Calculated properties

compound & symmetry & case & functional & remark & defect formation enthalpy ΔH$_{f}$ [eV] \\
\hline
intermetallic MoPtNi & Imm2, orthorhombic & Mo$_{Ni}^{×}$ defect, 27-atom supercell, referenced to the pure elements & RPBE & doubtful: it includes the strain energy of another functional's geometry & 1.52 \\
nickel sulfide NiS & P-3m1, trigonal & V$_{Ni}^{×}$ defect, Ni-rich environment, 36 atoms per supercell & SevenNet-l3i5 (machine-learned potential) & - & -0.11 \\
ordered MoS$_{0.5}$Se$_{1.5}$ & P3m1, trigonal & V$_{Mo}^{×}$ defect (next to 6 Se), 24-atom supercell, referenced to the pure elements & r²SCAN+D3(BJ) & - & 5.62 \\
CaHfO2F2 & R3m & neutral Hf interstitial, 24-atom cell, from the pure elements & SevenNet-0 (machine-learned potential) & - & 6.93 \\
cerium iridium silicide CeIr$_{2}$Si$_{2}$ & P4/nmm, tetragonal & V$_{Si}^{×}$ defect (4-fold site), 30-atom supercell, referenced to the pure elements & r2SCAN meta-GGA & doubtful: it includes the strain energy of another functional's geometry & 1.96 \\
silver indium telluride AgInTe$_{2}$ & R3m, rhombohedral & V$_{Te}^{×}$ defect (next to 1 Ag and 3 In), 28-atom supercell, referenced to the pure elements & PET-OMAD-S (machine-learned potential) & - & 2.12 \\
scandium aluminum nitride Sc$_{2}$AlN$_{3}$ & P2$_{1}$/m, monoclinic & V$_{Sc}^{×}$ defect (site 1 of 2), 24-atom supercell, referenced to the pure elements & MACE-MPA-0 (machine-learned potential) & - & 8.07 \\
zinc indium sulfide ZnIn$_{2}$S$_{4}$ & I4$_{1}$/amd, tetragonal & Zn$_{In}^{×}$ defect, 28-atom supercell, referenced to the pure elements & MACE-MPA-0 (machine-learned potential) & - & 0.68 \\
delta′-NbN & - & V$_{N}^{×}$ defect, N-rich environment, 36 atoms per supercell & r2SCAN meta-GGA & doubtful: it includes the strain energy of another functional's geometry & 2.81 \\
cobalt nickel silicide CoNiSi$_{4}$ & C2/m, monoclinic & Si$_{Co}^{×}$ defect, 36-atom supercell, referenced to the pure elements & PET-OMat-S (machine-learned potential) & - & 3.33 \\
ordered In$_{0.5}$Al$_{0.5}$As$_{0.5}$Sb$_{0.5}$ & Pmm2, orthorhombic & V$_{Al}^{×}$ defect, 32-atom supercell, referenced to the pure elements & MACE-MPA-0 (machine-learned potential) & - & 1.58 \\
intermetallic Pt$_{3}$CuAl$_{4}$ & R3, rhombohedral & V$_{Cu}^{×}$ defect, 32-atom supercell, referenced to the pure elements & DFT (PBE) & doubtful: it includes the strain energy of another functional's geometry & 0.10 \\
Pd3Ga7 & Im-3m & neutral Ga vacancy (4-fold site), 40-atom cell, Ga-rich & r2SCAN meta-GGA & doubtful & 1.30 \\
3R-MoTe$_{2}$ & R3m, rhombohedral & V$_{Te}^{×}$ defect (site 1 of 2), Mo-rich environment, 36 atoms per supercell & r²SCAN+rVV10 & - & 2.36 \\
ordered AlP$_{0.25}$As$_{0.75}$ & Amm2, orthorhombic & H$_{i}^{×}$ defect, 32-atom supercell, referenced to the pure elements & PET-OMat-S (machine-learned potential) & - & 1.35 \\
ordered Ga$_{0.25}$Al$_{0.75}$N & P3m1, trigonal & V$_{Al}^{×}$ defect (site 1 of 3), 32-atom supercell, referenced to the pure elements & r2SCAN meta-GGA & doubtful: it includes the strain energy of another functional's geometry & 9.38 \\
perovskite SrCrO$_{3}$ & - & V$_{Cr}^{×}$ defect, 40-atom supercell, referenced to the pure elements & DFT (PBE) & - & 5.02 \\
Cs$_{3}$BrI$_{2}$ & Cmmm, orthorhombic & V$_{Cs}^{×}$ defect (next to 4 Br, 6 Cs and 4 I), 24-atom supercell, referenced to the pure elements & AM05 & doubtful: it includes the strain energy of another functional's geometry & 3.63 \\
IrSi2 & Fm-3m & neutral N interstitial, 48-atom cell, Si-rich & DFT (PBEsol) & - & 0.78 \\
anti-Ruddlesden-Popper Ca$_{4}$Sb$_{2}$O & I4/mmm, tetragonal & V$_{Ca}^{×}$ defect (10-fold site), 35-atom supercell, referenced to the pure elements & SevenNet-0 (machine-learned potential) & - & 2.28 \\
ordered In$_{0.5}$Ga$_{0.5}$N & P3m1, trigonal & V$_{In}^{×}$ defect, 36-atom supercell, referenced to the pure elements & DFT (PBE) & doubtful: it includes the strain energy of another functional's geometry & 5.31 \\
ordered GaP$_{0.5}$As$_{0.5}$ & R3m, rhombohedral & Ga$_{As}^{×}$ defect (site 2 of 2), 32-atom supercell, referenced to the pure elements & DFT-LDA & doubtful & 1.62 \\
intermetallic NbAl$_{12}$ & Im-3, cubic & B$_{i}^{×}$ defect, Al-rich environment, 26 atoms per supercell & optB88-vdW & doubtful: it includes the strain energy of another functional's geometry & 0.42 \\
corundum (Al$_{2}$O$_{3}$) & - & V$_{O}^{×}$ defect, Al-rich environment, 40 atoms per supercell & MACE-MPA-0+D3(BJ) (machine-learned potential) & - & 2.82 \\
ordered AlTe$_{0.25}$Se$_{0.5}$S$_{0.25}$ & P3m1, trigonal & Se$_{S}^{×}$ defect, 32-atom supercell, referenced to the pure elements & DFT-LDA & doubtful: it includes the strain energy of another functional's geometry & 0.50 \\
ordered Al$_{0.5}$In$_{0.5}$GaS$_{3}$ & R3, rhombohedral & In$_{i}^{×}$ defect, 30-atom supercell, referenced to the pure elements & DFT-LDA & doubtful & 1.86 \\
tantalum molybdenum sulfide TaMoS$_{4}$ & P-6m2, hexagonal & S$_{Mo}^{×}$ defect, 24-atom supercell, referenced to the pure elements & PET-OMat-S (machine-learned potential) & doubtful: it includes the strain energy of another functional's geometry & 5.77 \\
niobium tungsten silicide NbWSi$_{4}$ & Cmmm, orthorhombic & V$_{Si}^{×}$ defect (next to 3 Nb, 5 Si and 2 W), 36-atom supercell, referenced to the pure elements & optB88-vdW & doubtful: it includes the strain energy of another functional's geometry & 2.60 \\
tantalum tungsten molybdenum silicide TaWMoSi$_{6}$ & Cm, monoclinic & W$_{Si}^{×}$ defect (next to 2 Mo, 5 Si and 3 Ta), 27-atom supercell, referenced to the pure elements & r2SCAN meta-GGA & - & 2.97 \\
intermetallic MgCuAl$_{2}$ & Cmcm, orthorhombic & V$_{Al}^{×}$ defect, 32-atom supercell, referenced to the pure elements & r²SCAN+D3(BJ) & doubtful: it includes the strain energy of another functional's geometry & 1.92 \\
In2Ga4P3Sb3 & Pmm2 & neutral Ga-on-Sb antisite (site 2 of 2), 24-atom cell, from the pure elements & r²SCAN+SOC & doubtful: it includes the strain energy of another functional's geometry & 0.97 \\
ordered ScAuSn$_{0.5}$Ge$_{0.5}$ & P-4m2, tetragonal & Sn$_{i}^{×}$ defect, 24-atom supercell, referenced to the pure elements & rev-vdW-DF2 & doubtful: it includes the strain energy of another functional's geometry & 2.60 \\